Ag1 P1 Se1 (Pnma) / r²SCAN+SOC / formation enthalpy -0.1 eV/atom
Cr2 Fe1 Pt1 Zr8 (C222) / r2SCAN meta-GGA (remark: doubtful: it includes the strain energy of another functional's geometry) / formation enthalpy -0.1 eV/atom
Mg3 S1 Se2 (Cc) / MACE-MPA-0 (machine-learned potential) / formation enthalpy -1.3 eV/atom
Ge1 S1 Se3 Zr1 (P1) / DFT-LDA (remark: doubtful: it includes the strain energy of another functional's geometry) / formation enthalpy -0.8 eV/atom
Mo1 Pd1 V2 (P4/mmm) / DFT-LDA (remark: doubtful: it includes the strain energy of another functional's geometry) / formation enthalpy -0.1 eV/atom
Mo3 Nb2 Ta1 (Amm2) / WC (remark: doubtful: it includes the strain energy of another functional's geometry) / formation enthalpy -0.1 eV/atom
Ag4 Al2 La1 (I4/mmm) / MS-B86bl (remark: doubtful: it includes the strain energy of another functional's geometry) / formation enthalpy -0.3 eV/atom
As1 Nb1 O1 Y1 (P4/nmm) / DFT-LDA (remark: doubtful: it includes the strain energy of another functional's geometry) / formation enthalpy -2.1 eV/atom
Mg1 Pd1 Zn1 Zr1 (F-43m) / WC (remark: doubtful: it includes the strain energy of another functional's geometry) / formation enthalpy -0.5 eV/atom
Ga1 In2 Mg6 (P-62m) / DFT-LDA (remark: doubtful: it includes the strain energy of another functional's geometry) / formation enthalpy -0.1 eV/atom
CoB2O4 (cobalt metaborate) (C2/c) / r2SCAN meta-GGA (remark: not the ground state) / formation enthalpy -2.1 eV/atom
Al6 Ni1 Ru3 (Amm2) / r2SCAN meta-GGA / formation enthalpy -0.7 eV/atom
HfTiCrIr (I4/mmm) / AM05 / formation enthalpy -0.5 eV/atom
Ca6 O4 S4 V1 (I4/mmm) / r2SCAN meta-GGA (remark: doubtful: it includes the strain energy of another functional's geometry) / formation enthalpy -2.4 eV/atom
Nb2TiVS8 (Cmmm) / DFT (PBEsol) / formation enthalpy -1.0 eV/atom
Ge1 K2 Mg1 S4 (C2) / r2SCAN meta-GGA / formation enthalpy -1.2 eV/atom
Al4 Cd1 Ga4 Li3 Ti4 (Fmm2) / DFT (PBEsol) / formation enthalpy -0.3 eV/atom
Al3 As3 Ga2 Sb2 (I-4m2) / PET-MAD-S 1.6 (machine-learned potential) / formation enthalpy -0.4 eV/atom
Pt3O4 (Pm-3n) / r2SCAN meta-GGA / formation enthalpy -0.6 eV/atom [experimental value: Pt3O4 (phase not stated): formation enthalpy = -39 kcal/mol, or -0.242 eV/atom (298 K)]
Ag3 Au8 In2 (Cmmm) / HSE06 hybrid DFT (remark: doubtful: it includes the strain energy of another functional's geometry) / formation enthalpy 0.0 eV/atom
Al3 Cu1 Ge2 Mg3 (P-62m) / DFT-LDA (remark: doubtful: it includes the strain energy of another functional's geometry) / formation enthalpy -0.2 eV/atom
Ag1 Ba2 O6 Sb1 (I4/m) / DFT (PBEsol) / formation enthalpy -1.8 eV/atom
Al3 As1 In1 Sb3 (P1) / DFT (PBEsol) / formation enthalpy -0.1 eV/atom
Bi5 Sn2 Sr4 (P2/m) / DFT (PBEsol) / formation enthalpy -0.6 eV/atom
MgCuPI (Pmm2) / PET-OMAD-S (machine-learned potential) / formation enthalpy -0.3 eV/atom
FePt3Ni4 (Immm) / r²SCAN+rVV10 (remark: doubtful: it includes the strain energy of another functional's geometry) / formation enthalpy -0.2 eV/atom
Al3 Pt2 Sr2 (C2/m) / MACE-MPA-0 (machine-learned potential) / formation enthalpy -0.8 eV/atom
Fr4HgAsP (P21/m) / PET-MAD-S 1.6 (machine-learned potential) / formation enthalpy -0.4 eV/atom
MgYCo4 (F-43m) / r²SCAN-L / formation enthalpy -0.2 eV/atom
Al2 As6 Ga1 In3 (Cm) / DFT-LDA (remark: doubtful: it includes the strain energy of another functional's geometry) / formation enthalpy -0.3 eV/atom
BaIrO3 (barium iridate) (C2/c) / SevenNet-0 (machine-learned potential) / formation enthalpy -1.6 eV/atom
Ga1 Pd3 Sr1 (P4/nmm) / MACE-MPA-0 (machine-learned potential) / formation enthalpy -0.6 eV/atom